Relaxed structures from a DFT study of Y on Ir's site at the 1/2⟨110⟩ edge dislocation in Ir (Fm-3m)

They can include metastable forms and reference structures, such as a clean host or a free molecule. Learned potentials proposed many of the starting structures, and made any amorphous part.

The defect in the perfect supercell (Ir287Y), relaxed in PBEsol with the first 48 atoms held:
288
Lattice="21.6691 0 0 10.8345 19.9043 0 0 0 9.383" pbc="T T T"
Ir 5.417 6.635 0
Ir 8.126 6.635 0
Ir 10.835 6.635 0
Ir 13.543 6.635 0
Ir 9.48 2.212 0.782
Ir 17.606 8.846 0.782
Ir 20.315 8.846 0.782
Ir 23.023 8.846 0.782
Ir 20.315 15.481 0.782
Ir 8.126 4.423 1.564
Ir 10.835 4.423 1.564
Ir 18.96 11.058 1.564
Ir 21.669 11.058 1.564
Ir 9.48 0 2.346
Ir 6.772 6.635 2.346
Ir 9.48 6.635 2.346
Ir 12.189 6.635 2.346
Ir 20.315 13.27 2.346
Ir 16.252 8.846 3.128
Ir 18.96 8.846 3.128
Ir 21.669 8.846 3.128
Ir 24.378 8.846 3.128
Ir 9.48 4.423 3.91
Ir 20.315 11.058 3.91
Ir 5.417 6.635 4.692
Ir 8.126 6.635 4.692
Ir 10.835 6.635 4.692
Ir 13.543 6.635 4.692
Ir 9.48 2.212 5.473
Ir 17.606 8.846 5.473
Ir 20.315 8.846 5.473
Ir 23.023 8.846 5.473
Ir 20.315 15.481 5.473
Ir 8.126 4.423 6.255
Ir 10.835 4.423 6.255
Ir 18.96 11.058 6.255
Ir 21.669 11.058 6.255
Ir 9.48 0 7.037
Ir 6.772 6.635 7.037
Ir 9.48 6.635 7.037
Ir 12.189 6.635 7.037
Ir 20.315 13.27 7.037
Ir 16.252 8.846 7.819
Ir 18.96 8.846 7.819
Ir 21.669 8.846 7.819
Ir 24.378 8.846 7.819
Ir 9.48 4.423 8.601
Ir 20.315 11.058 8.601
Ir 2.717 0.005 -0.001
Ir 5.424 0.004 0.002
Ir 8.129 0.001 0
Ir 10.831 0 -0.001
Ir 13.536 0.005 0.002
Ir 0.032 0.052 0.017
Ir 18.929 0.052 0.017
Ir 16.25 6.638 0
Ir 18.96 6.637 -0.001
Ir 21.669 6.638 0
Ir 24.379 6.638 0
Ir 8.123 13.26 0.003
Ir 10.837 13.261 0.003
Ir 13.545 13.267 0.001
Ir 16.255 13.268 -0.001
Ir 18.962 13.269 -0.001
Ir 21.668 13.268 -0.001
Ir 24.375 13.268 -0.001
Ir 27.084 13.267 0
Ir 1.375 2.245 0.791
Ir 4.07 2.216 0.783
Ir 6.774 2.213 0.783
Ir 12.186 2.213 0.783
Ir 14.89 2.216 0.783
Ir 17.584 2.245 0.791
Ir 20.314 2.221 0.782
Ir 6.771 8.844 0.783
Ir 9.48 8.844 0.782
Ir 12.19 8.844 0.784
Ir 14.897 8.845 0.783
Ir 25.732 8.845 0.783
Ir 9.48 15.431 0.818
Ir 12.181 15.485 0.775
Ir 14.902 15.48 0.78
Ir 17.61 15.48 0.782
Ir 23.02 15.479 0.782
Ir 25.728 15.48 0.779
Ir 28.449 15.486 0.776
Ir 2.711 4.426 1.564
Ir 5.42 4.427 1.565
Ir 13.54 4.426 1.565
Ir 16.249 4.426 1.564
Ir 18.96 4.433 1.562
Ir 21.669 4.433 1.562
Ir 8.124 11.051 1.566
Ir 10.837 11.05 1.566
Ir 13.545 11.056 1.564
Ir 16.253 11.056 1.563
Ir 24.377 11.056 1.563
Ir 27.085 11.056 1.563
Ir 10.865 17.694 1.61
Ir 13.551 17.693 1.568
Ir 16.262 17.692 1.568
Ir 18.964 17.693 1.563
Ir 21.665 17.693 1.564
Ir 24.367 17.692 1.568
Ir 27.077 17.693 1.568
Ir 29.763 17.693 1.611
Ir 1.361 0.007 2.345
Ir 4.067 0.002 2.345
Ir 6.775 0.002 2.346
Ir 12.185 0.001 2.346
Ir 14.893 0.002 2.345
Ir 17.599 0.009 2.345
Ir 4.064 6.635 2.347
Ir 14.897 6.635 2.347
Ir 17.604 6.638 2.346
Ir 20.315 6.637 2.346
Ir 23.026 6.638 2.346
Ir 12.19 13.268 2.347
Ir 14.901 13.267 2.345
Ir 17.608 13.269 2.345
Ir 23.022 13.269 2.345
Ir 25.73 13.267 2.345
Ir 28.44 13.267 2.347
Ir 31.149 19.899 2.335
Ir 9.481 13.236 2.369
Ir 2.715 2.215 3.132
Ir 5.42 2.213 3.129
Ir 8.126 2.212 3.128
Ir 10.833 2.212 3.128
Ir 13.54 2.213 3.129
Ir 16.245 2.216 3.132
Ir 18.958 2.217 3.121
Ir 21.672 2.217 3.122
Ir 5.418 8.848 3.129
Ir 8.126 8.842 3.129
Ir 10.834 8.842 3.13
Ir 13.542 8.847 3.129
Ir 10.838 15.477 3.135
Ir 13.55 15.476 3.124
Ir 16.255 15.48 3.127
Ir 18.962 15.48 3.127
Ir 21.668 15.48 3.128
Ir 24.373 15.479 3.127
Ir 27.08 15.477 3.124
Ir 29.792 15.476 3.134
Ir 4.066 4.426 3.911
Ir 6.772 4.423 3.91
Ir 12.187 4.423 3.91
Ir 14.894 4.426 3.911
Ir 17.604 4.427 3.909
Ir 20.315 4.427 3.907
Ir 23.025 4.426 3.909
Ir 6.77 11.055 3.91
Ir 9.48 11.054 3.912
Ir 12.191 11.054 3.91
Ir 14.901 11.055 3.908
Ir 17.608 11.058 3.909
Ir 23.023 11.058 3.909
Ir 25.729 11.055 3.909
Ir 12.233 17.692 3.91
Ir 14.914 17.693 3.91
Ir 17.612 17.693 3.91
Ir 20.315 17.693 3.91
Ir 23.018 17.692 3.91
Ir 25.716 17.692 3.909
Ir 28.397 17.694 3.909
Ir 31.149 17.693 3.909
Ir 0.003 0.004 4.685
Ir 2.715 0.004 4.695
Ir 5.422 0.002 4.693
Ir 8.127 0.001 4.691
Ir 10.834 0.001 4.692
Ir 13.54 0.001 4.693
Ir 16.245 0.005 4.696
Ir 18.957 0.004 4.685
Ir 16.253 6.634 4.691
Ir 18.961 6.639 4.69
Ir 21.669 6.638 4.69
Ir 24.376 6.633 4.691
Ir 8.123 13.264 4.697
Ir 10.837 13.264 4.699
Ir 13.55 13.265 4.688
Ir 16.255 13.268 4.69
Ir 18.962 13.269 4.691
Ir 21.669 13.269 4.691
Ir 24.375 13.268 4.69
Ir 27.08 13.266 4.688
Ir 1.355 2.214 5.473
Ir 4.066 2.214 5.475
Ir 6.772 2.212 5.474
Ir 12.188 2.212 5.474
Ir 14.894 2.214 5.475
Ir 17.605 2.213 5.473
Ir 20.314 2.244 5.45
Ir 6.769 8.843 5.473
Ir 9.48 8.844 5.473
Ir 12.191 8.843 5.474
Ir 14.898 8.846 5.473
Ir 25.731 8.846 5.473
Ir 9.48 15.487 5.484
Ir 12.196 15.473 5.474
Ir 14.902 15.479 5.474
Ir 17.61 15.48 5.473
Ir 23.02 15.48 5.473
Ir 25.728 15.479 5.474
Ir 28.433 15.473 5.474
Ir 10.867 17.692 6.208
Ir 29.764 17.692 6.209
Ir 2.71 4.425 6.256
Ir 5.418 4.425 6.256
Ir 13.542 4.425 6.256
Ir 16.25 4.425 6.255
Ir 18.958 4.431 6.253
Ir 21.671 4.43 6.254
Ir 8.126 11.048 6.257
Ir 10.835 11.049 6.257
Ir 13.546 11.055 6.256
Ir 16.255 11.055 6.255
Ir 24.375 11.054 6.254
Ir 27.084 11.055 6.255
Ir 13.553 17.692 6.251
Ir 16.263 17.693 6.251
Ir 18.965 17.692 6.255
Ir 21.666 17.693 6.256
Ir 24.367 17.693 6.251
Ir 27.078 17.693 6.252
Ir 4.067 0.001 7.041
Ir 6.775 0.002 7.037
Ir 12.185 0.001 7.037
Ir 14.893 0.001 7.04
Ir 20.315 0.05 7.001
Ir 4.063 6.636 7.037
Ir 14.898 6.636 7.037
Ir 17.605 6.637 7.036
Ir 20.315 6.637 7.037
Ir 23.024 6.637 7.036
Ir 12.211 13.235 7.028
Ir 28.42 13.235 7.028
Ir 9.481 13.26 7.037
Ir 14.905 13.265 7.036
Ir 17.609 13.268 7.036
Ir 23.021 13.268 7.036
Ir 25.725 13.266 7.036
Ir 12.181 19.899 7.044
Ir 28.449 19.9 7.044
Ir 2.711 2.214 7.819
Ir 5.42 2.213 7.82
Ir 8.127 2.212 7.82
Ir 10.833 2.212 7.82
Ir 13.54 2.213 7.82
Ir 16.25 2.214 7.819
Ir 18.958 2.22 7.817
Ir 21.672 2.221 7.817
Ir 5.415 8.843 7.819
Ir 8.126 8.843 7.819
Ir 10.835 8.844 7.82
Ir 13.545 8.843 7.819
Ir 10.866 15.429 7.802
Ir 29.763 15.429 7.803
Ir 13.553 15.476 7.82
Ir 16.259 15.476 7.817
Ir 18.964 15.481 7.82
Ir 21.666 15.481 7.819
Ir 24.371 15.477 7.817
Ir 27.078 15.476 7.82
Ir 4.065 4.425 8.601
Ir 6.773 4.423 8.601
Ir 12.188 4.424 8.601
Ir 14.896 4.425 8.6
Ir 17.604 4.432 8.598
Ir 20.315 4.425 8.599
Ir 23.026 4.431 8.599
Ir 6.77 11.05 8.604
Ir 12.191 11.049 8.604
Ir 9.48 11.056 8.603
Ir 14.899 11.056 8.602
Ir 17.608 11.057 8.601
Ir 23.022 11.057 8.601
Ir 25.73 11.056 8.602
Ir 12.254 17.692 8.6
Ir 14.938 17.693 8.599
Ir 17.606 17.692 8.601
Ir 20.315 17.693 8.601
Ir 23.023 17.693 8.601
Ir 25.691 17.692 8.603
Ir 28.375 17.693 8.602
Y 31.149 17.692 8.601
Ir 16.242 0.005 9.382
